Calculated properties

According to r²SCAN+rVV10, the (01-13) face of LaCdAsSe (P3m1) has a surface energy per unit area of 0.63 J/m^2.